DFT results

Crystal & Case & Functional & Remark & Result \\
\hline
reaction Al(N(CH3)2)2(dmap)* → Al(N(CH3)2)(dmap)* + N(CH3)2* on Al-terminated NiAl(100) & dmap: 1-dimethylamino-2-propoxide & harmonic transition-state theory on rev-vdW-DF2 & this method missed its lab check on barriers & log10 of the forward rate constant in s⁻¹ at 200 °C 5.9; log10 of the forward rate constant in s⁻¹ at 300 °C 7.0; log10 of the forward rate constant in s⁻¹ at 400 °C 7.8; 300 °C reverse rate constant per site at unit coverages, log10(k/s⁻¹) 3.1; log10 of the reactive sticking coefficient at 300 °C 0.0 \\
GaN (gallium(III) nitride) & defect pair of manganese substituting for gallium and boron substituting for gallium (Mn$_{Ga}$–B$_{Ga}$), charge +2, spin 1, about Cs symmetry, nucleus: Mn with 4 N at 1.69 to 1.85 Å, part of the defect and with the most spin & DD-PBE0 on HSE06 geometries & transition-metal guests' couplings missed their lab check; the orbital term is left out, and may be large & isotropic hyperfine constant a of ⁵⁵Mn -81.0 MHz; A$_{aniso}$(⁵⁵Mn) (A∥ = A$_{iso}$ + 2A_aniso) -30.1 MHz \\
AlN (aluminium nitride) & defect pair of yttrium substituting for aluminum and gallium substituting for aluminum (Y$_{Al}$–Ga$_{Al}$), charge +1, spin 1/2, about C1 symmetry, nucleus: N with 2 Al at 1.91 to 1.95 Å, 1 Ga at 1.97 Å and 1 Y at 2.20 Å, with the most spin & HSE06 & - & isotropic ¹⁴N hfcc 26.8 MHz; ¹⁴N anisotropic hyperfine constant b (A∥ = a + 2b) 33.1 MHz; ¹⁴N nuclear quadrupole coupling constant 4.44 MHz; electric field gradient asymmetry parameter 0.24; local spin population from Voronoi analysis 0.691 electrons; local s-channel spin population (PAW-sphere projection) 0.018 electrons \\
MoO$_2$Cl$_2$ on the CH$_3$-modified Mo$_3$Si(110) slab (silicon termination, initial CH$_3$ surface density 7.4 per nm²) & 1.35 nm² cell & r2SCAN+rVV10//rev-vdW-DF2 & the same calculation in rev-vdW-DF2 missed its lab check on clean surfaces; the surface itself rearranges; the layer rearranges into a higher form than its reference, and a lower one may exist; it may split as it lands; the layer has a lower arrangement that the search missed & adsorption energy difference from the bare surface (positive if weaker) 1.55 eV \\
theta-aluminium oxide & defect pair of silicon substituting for aluminum and silicon substituting for aluminum (Si$_{Al}$–Si$_{Al}$), charge -2, Cs symmetry, local vibrational mode: the only one, mainly a stretch of O-Si & r2SCAN & may lie within the host's longitudinal optical band & mode kinetic energy fraction on O at 1.63 Å from the defect's Si 0.52; fraction of the mode's kinetic energy on the defect Si atom that is closer to its nearest O 0.16 \\
MgO (magnesia) & magnesium vacancy (V$_{Mg}$), net spin 4 μB at charge +2 and 3 μB at charge +1 & HSE06 & the spin is unsure & ΔQ in the one-dimensional configuration coordinate diagram (+2/+1) 1.38 amu^½ Å; largest atom displacement on changing charge state, +2/+1 0.13 Å \\
interstitial hydrogen in amorphous indium gallium tin oxide (In:Ga:Sn = 4:1:1) & - & HSE06 & a learned potential made the glass; not checked against measurements; in r2SCAN it would probably ionise first at most sites & standard deviation of the easiest single hop's barrier height over sites, for H hopping from metal to metal in charge state -1 0.40 eV \\
pristine tungsten (110) substrate & N atom (in C12H30MoN4; bonded to C and Mo, and to W of the surface; one of 2 alike) of reacted Mo(NtBu)2(NMe2)2 (split into C10H24MoN3 (on W) and C2H6N (on W)), coverage 0.67 per nm² & PBEsol ΔSCF on r2SCAN+rVV10 geometries & not checked against measurements; other products may be lower & core-level N 1s binding-energy shift (relative to N bonded to C and Mo in gaseous Mo(NtBu)2(NMe2)2, after adding the adsorbate-free surface's work function) -0.20 eV \\